r2SCAN+SOC run on W3Zn2CdGe6 (space group Fmmm) finished: electronic DOS in a window of about ±0.4 eV centered on the Fermi energy = 0.571 states/eV per atom
LDA run on Hf2ZrTi3Al6 (space group C2/m) finished: electronic DOS in a window of about ±0.4 eV centered on the Fermi energy = 0.831 states/eV per atom
HSE run on Hf2S (space group P-3m1, no. 164) finished: electronic DOS in a window of about ±0.4 eV centered on the Fermi energy = 0.228 states/eV per atom
LDA run on CuPtCd4 (space group P4/mmm, no. 123) finished: electronic DOS in a window of about ±0.4 eV centered on the Fermi energy = 0.380 states/eV per atom